Simulation summary

[LC-ωPBE-D3(BJ)/SMD//B3LYP-D4 with no outer waters and a literature proton hydration energy] aqueous half-reaction [CuF3(H2O)]⁻ + e⁻ ⇌ [CuF3]²⁻ + H2O (remark: the same calculation in ωB97M-V/SMD missed its lab check; the method's mean absolute error on like measurements is 0.44 V): standard reduction potential vs SHE = -0.37 V
[ωB97M-V/C-PCM//B3LYP-D4 with no outer waters and a literature proton hydration energy] aqueous half-reaction [Co(H2O2)(O2)(H2O)4]⁺ + e⁻ ⇌ [Co(HO2)2(H2O)3] + H2O, ligand, in any protonation state: peroxide (remark: the same calculation in ωB97M-V/SMD missed its lab check; a ligand is largely a radical, so the oxidation state is only formal): standard reduction potential vs SHE = 0.64 V
[r2SCAN-D4/SMD//B3LYP-D4 with 12 explicit outer waters] aqueous half-reaction [Ru(C5H7O2)(H2O)4]²⁺ + e⁻ ⇌ [Ru(C5H7O2)(H2O)4]⁺, ligand, in any protonation state: acetylacetonate (remark: the method's mean absolute error on like measurements is 0.30 V): standard reduction potential vs SHE = -0.31 V
[LC-ωPBE-D3(BJ)/SMD//B3LYP-D4 with no outer waters and a literature proton hydration energy] the aqueous half-reaction [MoO3F(H2O)]⁻ + H2O + e⁻ ⇌ [MoOF(OH)4]²⁻ (remark: the same calculation in ωB97M-V/SMD missed its lab check; the method's mean absolute error on like measurements is 0.44 V): standard reduction potential vs SHE = -0.86 V
[PBE0-D3(BJ)/SMD//B3LYP-D4 with 12 explicit outer waters] aqueous half-reaction [Ru(HO2)(H2O)5]³⁺ + e⁻ ⇌ [Ru(HO2)(H2O)5]²⁺, ligand, in any protonation state: peroxide (remark: the method's mean absolute error on like measurements is 0.19 V; a ligand is largely a radical, so the oxidation state is only formal): standard reduction potential vs SHE = 1.30 V
[ωB97M-V/C-PCM//B3LYP-D4 with no outer waters] cathodic reaction of [SnCl2(OH)3(H2O)]⁻ with 2 H⁺ and 2 e⁻ to give [SnCl2(OH)]⁻ and 3 H2O in aqueous media (remark: the same calculation in ωB97M-V/SMD missed its lab check): standard reduction potential vs SHE = 0.40 V
[ωB97M-V/SMD//B3LYP-D4 with 12 explicit outer waters] electrode reaction [VOF2(H2O)3]⁺ + H⁺ + e⁻ ⇄ [VF2(OH)(H2O)3]⁺ in aqueous media (remark: the method's mean absolute error on like measurements is 0.19 V): standard reduction potential vs SHE = 1.09 V
[LC-ωPBE-D3(BJ)/SMD//B3LYP-D4 with no outer waters and a literature proton hydration energy] reduction half-reaction [Ru(C2O4)(H2O)4]⁺ + e⁻ → [Ru(C2O4)(H2O)4] in water, ligand, in any protonation state: oxalate (remark: the same calculation in ωB97M-V/SMD missed its lab check; the method's mean absolute error on like measurements is 0.44 V): standard reduction potential vs SHE = 0.17 V
[r2SCAN-D4/SMD//B3LYP-D4 with 12 explicit outer waters] aqueous half-reaction [MoOF4(H2O)]⁻ + H⁺ + e⁻ ⇌ [MoF4(OH)(H2O)]⁻ (remark: the method's mean absolute error on like measurements is 0.30 V): standard reduction potential vs SHE = -0.53 V
[PBE0-D3(BJ)/SMD//B3LYP-D4 with 12 explicit outer waters] the aqueous half-reaction [Ce(NH3)(H2O)8]⁴⁺ + e⁻ ⇌ [Ce(NH3)(H2O)8]³⁺ (remark: the method's mean absolute error on like measurements is 0.19 V): standard reduction potential vs SHE = 2.33 V
[ωB97M-V/SMD//B3LYP-D4 with 12 explicit outer waters] aqueous half-reaction [MoCl(OH)3(H2O)2] + H⁺ + e⁻ ⇌ [MoCl(OH)2(H2O)3] (remark: the method's mean absolute error on like measurements is 0.19 V): standard reduction potential vs SHE = 0.01 V
[ωB97M-V/C-PCM//B3LYP-D4 with no outer waters and a literature proton hydration energy] aqueous half-reaction [Ni(H2O)6]³⁺ + e⁻ ⇌ [Ni(H2O)6]²⁺ (remark: the same calculation in ωB97M-V/SMD missed its lab check): standard reduction potential vs SHE = 4.70 V
[r2SCAN-D4/SMD//B3LYP-D4 with no outer waters and a literature proton hydration energy] aqueous half-reaction [Co(C4H4O6)(H2O)4]⁺ + e⁻ ⇌ [Co(C4H4O6)(H2O)3] + H2O, ligand, in any protonation state: L-tartrate (remark: the same calculation in ωB97M-V/SMD missed its lab check; the method's mean absolute error on like measurements is 0.26 V): standard reduction potential vs SHE = 0.95 V
[LC-ωPBE-D3(BJ)/SMD//B3LYP-D4 with no outer waters] the aqueous half-reaction [Ce(OH)(H2O)7]³⁺ + H⁺ + e⁻ ⇌ [Ce(H2O)8]³⁺ (remark: the same calculation in ωB97M-V/SMD missed its lab check; the method's mean absolute error on like measurements is 0.44 V): standard reduction potential vs SHE = 2.62 V
[PBE0-D3(BJ)/SMD//B3LYP-D4 with no outer waters and a literature proton hydration energy] the aqueous half-reaction [Co(OH)2(H2O)4]⁺ + e⁻ ⇌ [Co(OH)2(H2O)4] (remark: the same calculation in ωB97M-V/SMD missed its lab check; the method's mean absolute error on like measurements is 0.38 V): standard reduction potential vs SHE = 1.23 V
[r2SCAN-D4/SMD//B3LYP-D4 with no outer waters and a literature proton hydration energy] reduction half-reaction [RuF3(H2O)3]⁺ + e⁻ → [RuF3(H2O)3] in water (remark: the same calculation in ωB97M-V/SMD missed its lab check; the method's mean absolute error on like measurements is 0.26 V): standard reduction potential vs SHE = 0.54 V
[r2SCAN-D4/SMD//B3LYP-D4 with 12 explicit outer waters] reduction half-reaction [FeF2(H2O)4]⁺ + e⁻ → [FeF2(H2O)4] in water (remark: the method's mean absolute error on like measurements is 0.30 V): standard reduction potential vs SHE = 0.11 V
[LC-ωPBE-D3(BJ)/SMD//B3LYP-D4 with no outer waters and a literature proton hydration energy] the aqueous half-reaction [Cu(C2O4)2(H2O)]²⁻ + e⁻ ⇌ [Cu(C2O4)2]³⁻ + H2O, ligand, in any protonation state: oxalate (remark: the same calculation in ωB97M-V/SMD missed its lab check; the method's mean absolute error on like measurements is 0.44 V): standard reduction potential vs SHE = -0.44 V
[DLPNO-CCSD(T)/CBS//B3LYP-D4 plus ωB97M-V/SMD solvation with no outer waters and a literature proton hydration energy] electrode reaction [Sb(OH)4(H2O)2]⁺ + 2 e⁻ = [Sb(OH)4]⁻ + 2 H2O in water (remark: the same calculation in ωB97M-V/SMD missed its lab check; the method's mean absolute error on like measurements is 0.29 V): standard reduction potential vs SHE = 0.42 V
[ωB97M-V/C-PCM//B3LYP-D4 with no outer waters and a literature proton hydration energy] aqueous half-reaction [Cu(C2H4NO2)(H2O)4]⁺ + e⁻ ⇌ [Cu(C2H4NO2)(H2O)] + 3 H2O, ligand, in any protonation state: glycinate (remark: the same calculation in ωB97M-V/SMD missed its lab check): standard reduction potential vs SHE = 0.33 V
[LC-ωPBE-D3(BJ)/SMD//B3LYP-D4 with no outer waters and a literature proton hydration energy] the aqueous half-reaction [Fe(OH)2(H2O)4]⁺ + e⁻ ⇌ [Fe(OH)2(H2O)3] + H2O (remark: the same calculation in ωB97M-V/SMD missed its lab check; the method's mean absolute error on like measurements is 0.44 V): standard reduction potential vs SHE = 0.49 V
[ωB97M-V/C-PCM//B3LYP-D4 with no outer waters and a literature proton hydration energy] the aqueous half-reaction [MnF2(H2O)4]⁺ + e⁻ ⇌ [MnF2(H2O)4] (remark: the same calculation in ωB97M-V/SMD missed its lab check): standard reduction potential vs SHE = 1.00 V
[PBE0-D3(BJ)/SMD//B3LYP-D4 with 12 explicit outer waters] aqueous half-reaction [Cu(N2H4)(H2O)5]²⁺ + e⁻ ⇌ [Cu(N2H4)(H2O)3]⁺ + 2 H2O, ligand, in any protonation state: hydrazine (remark: the method's mean absolute error on like measurements is 0.19 V): standard reduction potential vs SHE = 0.36 V
[ωB97M-V/SMD//B3LYP-D4 with no outer waters and a literature proton hydration energy] the aqueous half-reaction [Cu(CH2N5)2(H2O)3] + e⁻ ⇌ [Cu(CH2N5)2]⁻ + 3 H2O, ligand, in any protonation state: 5-aminotetrazolate (remark: this method missed its lab check; the method's mean absolute error on like measurements is 0.49 V): standard reduction potential vs SHE = 0.83 V
[ωB97M-V/C-PCM//B3LYP-D4 with no outer waters] electrode reaction [VOF2(HF)(H2O)2]⁺ + H⁺ + e⁻ ⇄ [VF3(H2O)3]⁺ in aqueous media (remark: the same calculation in ωB97M-V/SMD missed its lab check): standard reduction potential vs SHE = 1.64 V
[ωB97M-V/SMD//B3LYP-D4 with no outer waters and a literature proton hydration energy] aqueous half-reaction [RuF(H2O)5]³⁺ + e⁻ ⇌ [RuF(H2O)5]²⁺ (remark: this method missed its lab check; the method's mean absolute error on like measurements is 0.49 V): standard reduction potential vs SHE = 2.71 V
[PBE0-D3(BJ)/SMD//B3LYP-D4 with 12 explicit outer waters] aqueous half-reaction [SnCl3(OH)3]²⁻ + 2 H⁺ + 2 e⁻ ⇌ [SnCl3(OH)]²⁻ + 2 H2O (remark: the method's mean absolute error on like measurements is 0.19 V; a species often fell apart among outer waters): standard reduction potential vs SHE = 0.30 V
[ωB97M-V/SMD//B3LYP-D4 with 12 explicit outer waters] the aqueous half-reaction [Co(H2O)6]³⁺ + e⁻ ⇌ [Co(H2O)6]²⁺ (remark: the method's mean absolute error on like measurements is 0.19 V): standard reduction potential vs SHE = 1.86 V
[PBE0-D3(BJ)/SMD//B3LYP-D4 with 12 explicit outer waters] aqueous half-reaction [Mn(HO2)2(H2O2)(OH)(H2O)2] + e⁻ ⇌ [Mn(HO2)3(H2O)3]⁻, ligand, in any protonation state: peroxide (remark: the method's mean absolute error on like measurements is 0.19 V): standard reduction potential vs SHE = 0.21 V
[ωB97M-V/C-PCM//B3LYP-D4 with no outer waters and a literature proton hydration energy] the aqueous half-reaction [Ce(C2O4)(H2O)6]²⁺ + e⁻ ⇌ [Ce(C2O4)(H2O)6]⁺, ligand, in any protonation state: oxalate (remark: the same calculation in ωB97M-V/SMD missed its lab check): standard reduction potential vs SHE = 2.48 V
[PBE0-D3(BJ)/SMD//B3LYP-D4 with no outer waters and a literature proton hydration energy] aqueous half-reaction [TiO(H2O)5]²⁺ + e⁻ ⇌ [Ti(OH)2(H2O)4]⁺ (remark: the same calculation in ωB97M-V/SMD missed its lab check; the method's mean absolute error on like measurements is 0.38 V): standard reduction potential vs SHE = 0.00 V
[r2SCAN-D4/SMD//B3LYP-D4 with no outer waters and a literature proton hydration energy] the aqueous half-reaction [Ce(C2H5NO2)(OH)(H2O)5]³⁺ + H2O + e⁻ ⇌ [Ce(C2H4NO2)(H2O)7]²⁺, ligand, in any protonation state: glycinate (remark: the same calculation in ωB97M-V/SMD missed its lab check; the method's mean absolute error on like measurements is 0.26 V; Ce's f orbital was held fixed, which can move it by several kJ/mol): standard reduction potential vs SHE = 0.66 V